First-principles data

When tetragonal Rb2VCl5F (I4mm) is calculated with r2SCAN+U+rVV10, the E_f is -2.02 eV/atom.
When triclinic C11H16N2O5S (P-1) is calculated with r2SCAN+SOC, the valence-band spin splitting is 0.00 meV, the linear-in-k valence-band spin-splitting parameter is 0.00 eV Å, the conduction-band spin splitting is 0.00 meV and the conduction-band spin-splitting constant α is 0.00 eV Å.
We ran DFT-r2SCAN on rhombohedral Mg3Rh4Bi (R-3m) and found that its density of states at the Fermi level with spin-orbit coupling is 0.23 per eV per atom.
We ran r2SCAN shifted to the HSE06 gap on tetragonal RbCuMnSe2 (I-4m2) and found that its computed blueshift of the absorption onset from the bandgap is 0.13 eV, its energy at which direct absorption first reaches 10 per micrometre is 3.16 eV, its direct optical absorption coefficient α at λ = 589 nm is 0.00 per μm and its maximum theoretical PV efficiency for a 0.5-micrometer-thick absorber (direct absorption only) is 8.7 %.
When monoclinic HfZr2NiPd3As4 (Pm) is calculated with DFT-r2SCAN, the electric field gradient V_zz at Hf is 13.4 ×10²¹ V/m², the Hf quadrupolar asymmetry parameter η_Q is 0.88, the Hf NQCC (absolute value) is 1091 MHz, the highest nuclear quadrupole resonance frequency of hafnium is 215 MHz, the electric field gradient V_zz at Ni is -2.33 ×10²¹ V/m² and the Ni quadrupolar asymmetry parameter η_Q is 0.28.
We ran DFT-r2SCAN on Hf2ON2 (C2/c) and found that its energy above hull (E_hull) is 76 meV atom⁻¹, its atomisation energy per atom is 7.42 eV/atom, its ρ_calc is 10.64 g/cm3 and its ΔH_f (incl. SOC) is -2.391 eV/atom.
When trigonal Ti4WIr (P-3m1) is calculated with DFT-r2SCAN, the interband part of Im ε(ω) at a photon energy of 3 eV is 16 and the interband part of Im ε(ω) at a photon energy of 5 eV is 11.
When rhombohedral Na3PdBr6 (R-3) is calculated with r2SCAN+rVV10, the volume per atom is 27.7 Å³ per atom.
When tetragonal BaAgIn3 (I4mm) is calculated with DFT-r2SCAN, the Ba-5d N(E_F) per eV per Ba atom is 0.46, the Ag-4d N(E_F) per eV per Ag atom is 0.055, the In-5s N(E_F) per eV per In atom is 0.068 and the In-5p N(E_F) per eV per In atom is 0.38.
When trigonal La2PtAl6 (P-3m1) is calculated with DFT-r2SCAN, the electric field gradient V_zz at La is 3.52 ×10²¹ V/m², the La quadrupolar asymmetry parameter η_Q is 0.00, the La NQCC (absolute value) is 17.5 MHz, the highest nuclear quadrupole resonance frequency of lanthanum is 3.75 MHz, the electric field gradient V_zz at Al is -1.86 ×10²¹ V/m² and the Al quadrupolar asymmetry parameter η_Q is 0.50.
When hexagonal TiNbSnN (P-6m2) is calculated with DFT-r2SCAN, the titanium 3d occupation number per atom is 2.8, the normalized first moment of the occupied Ti 3d projected density of states about E_F is -2.83 eV, the niobium 4d occupation number per atom is 4.1, the normalized first moment of the occupied Nb 4d projected density of states about E_F is -3.02 eV, the tin 5s occupation number per atom is 1.4 and the normalized first moment of the occupied Sn 5s projected density of states about E_F is -8.02 eV.
When BaAu9Bi2 (R-3m) is calculated with DFT-r2SCAN, the ρ × λ (worst axis) is 28.5 ×10⁻¹⁶ Ω m².